| crystal | space group | system | functional | remark | result |
|---|---|---|---|---|---|
| reaction Co(tmeda)Cl2(g) + 3 SiH2I2(g) → CoSi2(s) + tmeda(g) + SiCl2(g) + 3 H2(g) + 3 I2(g) | - | tmeda: tetramethylethylenediamine | RPBE//rev-vdW-DF2 | this method missed its lab check, putting depositions too far uphill | electronic reaction energy 3.05 eV; reaction free energy with each gas at 1 bar (200 °C) 0.65 eV; reaction free energy with each gas at 1 bar (300 °C) 0.22 eV; reaction free energy with each gas at 1 bar (400 °C) -0.23 eV |
| H–Si(100)(2×1) with one Si–H bond per dimer atom | - | band of the antisymmetric Mo-O stretch of O bonded to Mo (one mode per cell) at the reacting site after the step Si-H* + MoO2Cl2 → Si-MoO2Cl* + HCl, supercell cross-section 1.2 nm² | PBEsol | not checked against measurements; another conformer than in r2SCAN+rVV10; the product may have lower forms | infrared intensity (per cell, field normal to the surface) 1.6 km/mol |
| amorphous In-Ga-Zn-O (In:Ga:Zn = 1:2:1) | - | O atom (bonded to 3 Ga and 1 Zn; 2.72 Å from the defect) at an O vacancy holding two H (charge 0; as two H on metals; the missing O was bonded to 2 Ga and 1 Zn; nearest metals Ga at 1.7 Å, Zn at 2.6 Å, Ga at 2.6 Å, Ga at 3.1 Å and Ga at 3.1 Å) | r2SCAN | such values missed their lab check; a learned potential made the glass; includes a lasting rearrangement of the glass | quadrupole coupling C_Q of ¹⁷O 4.03 MHz; field-gradient asymmetry η 0.01 |
| amorphous Ta2O5 with 4.7 OH per nm² | - | surface O atom (bonded to Ta, and to Zr of the adsorbate; 1.0 Å below the adsorbate-free surface's top heavy atom) beside the adsorbed product of the step O-Zr(C5H5)(NMe2)2* + H2O → O-Zr(C5H5)(NMe2)(OH)* + HNMe2 (earlier: ZrCp(NMe2)3 binds at O-H and loses NMe2 as HNMe2), coverage 0.79 per nm² | r2SCAN on r2SCAN+rVV10 geometries | one small patch, and a learned potential made the glass; the surface is metastable, as it has a lower form; the product may have lower forms | Bader charge of O (ground state) -1.21 e; Bader charge of O (with the core hole, counting its charge) -0.74 e |
| a-HfO2 on a-InGa3Zn2O8 | - | In atom (bonded to 3 O at 2.08 to 2.15 Å and 1 N at 2.17 Å; bonded to the added N; 6.0 Å into the amorphous InGa3Zn2O8 from the other interface) at N on O's site with added H (charge 0; 4.9 Å into the amorphous InGa3Zn2O8 from the interface) in a stack | HSE06 ΔSCF | atoms' shifts narrowly missed their lab check; one small model of the interface; includes a wider rearrangement of the stack | core-level In 3d binding-energy shift (relative to the mean line inside the amorphous InGa3Zn2O8 without the defect) 0.04 eV |
| Rh atom dissolved interstitially in amorphous Al3O3N | - | net charge 0, mean of the cells | r2SCAN | not checked against measurements; a learned potential made the glass | barrier to migrate 10 Å from its lowest site 2.02 eV |
| ordered GeSe0.25S0.75 | P-1 | Cu_Ge center, at the 2i position of the ordered alloy, a site surrounded by 2 S and 1 Se atoms at 2.48 Å on average | HSE06 | this method missed its lab check | highest stable charge 0.00 e |
| elementary step SiCl3N(CH3)2* → N(CH3)2* + SiCl3* over silicon-terminated ZrSi2(021) indexed with c < a < b | - | - | harmonic transition-state theory on optB88-vdW//rev-vdW-DF2 | the same calculation in rev-vdW-DF2 missed its lab check on barriers; a lower path, on which other bonds change too, may exist; only an estimate, as no saddle converged | log10 of the forward rate constant in s⁻¹ (200 °C) -2.6; log10 of the forward rate constant in s⁻¹ (300 °C) 0.0; log10 of the forward rate constant in s⁻¹ (400 °C) 1.9; log10 of the backward rate constant in s⁻¹ (300 °C, per site at unit coverages) -9.8; log10 of the reaction probability per collision from the gas (300 °C) -10.8 |
| amorphous In-Ga-O with In:Ga = 3:1 | - | In atom (bonded to 5 O; to 6 O without the defect; 2.23 Å from the defect) at an O vacancy (charge +2; the missing O was bonded to 3 In and 1 Ga; nearest metals In at 2.2 Å, Ga at 2.2 Å, In at 2.3 Å, In at 2.5 Å and In at 3.3 Å) | r2SCAN | such values missed their lab check, which had only other elements; a learned potential made the glass; the structure isn't a minimum in HSE06 | quadrupole coupling C_Q of ¹¹⁵In 324 MHz; field-gradient asymmetry η 0.17 |
| N3 Nb4 | I4/mmm | vacancy-mediated migration of tin, on the Nb sublattice, in a pair with one Nb vacancy | r2SCAN | this method missed its lab check | activation energy of diffusion at a fixed vacancy concentration 3.04 eV |
| gaseous InFBr2 | - | name: dibromofluoroindium | G0W0@ωB97X-D3(BJ)//ωB97X-D3(BJ) | not checked against measurements | binding energy of occupied level 8 (counted from the highest, with levels of like energy grouped) 15.7 eV; binding energy of occupied level 9 (counted from the highest, with levels of like energy grouped) 24.3 eV; binding energy of occupied level 10 (counted from the highest, with levels of like energy grouped) 26.5 eV; binding energy of occupied level 11 (counted from the highest, with levels of like energy grouped) 26.5 eV; binding energy of occupied level 12 (counted from the highest, with levels of like energy grouped) 35.1 eV |
| amorphous In-Ga-Zn oxide (In:Ga:Zn = 5:1:6) | - | 12 O atoms (those within 4 Å of the defect) at an O vacancy (charge 0; the missing O was bonded to 2 In and 2 Zn; nearest metals In at 1.6 Å, In at 1.9 Å, Zn at 2.3 Å, Zn at 2.7 Å and Zn at 2.9 Å) | r2SCAN | not checked against measurements; a learned potential made the glass | mean initial-state O 1s binding-energy shift (relative to the same atoms without the defect) -0.01 eV |
| cyclo[CH(O)CHCH2CH2CHCH] adsorbed on Rh(100) | - | - | optB88-vdW//rev-vdW-DF2 | the same calculation in rev-vdW-DF2 missed its lab check | formation energy (against H2O(g), CH4(g) and H2(g)) 4.71 eV |
| reaction intermediate of RhCl3 + Ga(CH3)3 → Rh(CH3)Cl2 + Ga(CH3)2Cl (ligand exchange, gas phase) | - | singlet spin state, old bonds retained alongside the new | PW6B95-D3(BJ)//ωB97X-D3(BJ) | not checked against measurements; a ground state's spin is unsure | enthalpy at 298 K relative to the separated reactants -135.8 kJ/mol |
| amorphous In-Ga oxide (In:Ga = 1:2) | - | O atom (bonded to 1 In and 3 Ga; 3.07 Å from the defect) at an O vacancy (charge 0; the missing O was bonded to 3 Ga; nearest metals Ga at 1.5 Å, Ga at 1.5 Å, Ga at 2.4 Å, Ga at 3.0 Å and Ga at 3.0 Å) | HSE06 on r2SCAN geometries | such values missed their lab check; a learned potential made the glass | quadrupole coupling C_Q of ¹⁷O 3.20 MHz |
| (2×1)-reconstructed Ge(100) surface with one Ge–OH and one Ge–H per dimer, all Ge–OH on the same side of the row | - | C atom (in C8H25HfN4; bonded to 3 H and N; C-N 1.48 Å; one of 4 alike) of reacted Hf(NMe2)4 (turned into C8H26HfN4O (with H2O from the slab, on Ge and O)), adsorbed at an areal density of 0.78/nm² | HSE06 ΔSCF on r2SCAN+rVV10 geometries | not checked against measurements; other products may be lower | core-level C 1s binding-energy shift (relative to C bonded to 3 H and N in gaseous Hf(NMe2)4, a mean over 8 such atoms) -1.00 eV |